Calculated properties

optB86b-vdW gives CaGaBr₃ [R3c, #161] a density ρ of 3.55 g/cm³.
r²SCAN predicts that BaMo₃N₆ [P6₃22, #182] (remark: the magnetic order is undecided) has a largest atomic magnetic moment of 0.21 μB, a saturation magnetic polarisation J_s of 0.15 T, an absolute value of the spin polarization at E_F of 50 % and an energy by which FM order is favored over the best competing order of 1 meV per magnetic atom.
r2SCAN+rVV10 gives Rb₂TlPo₆ [I4/mmm, #139] a magnetic moment per atom of 0.00 Bohr magnetons per atom.
r²SCAN predicts that Cu₂ZnSiSe₄ (copper zinc silicon selenide) [I4̄2m, #121] has a heavier-carrier mean m* of 0.72 m0.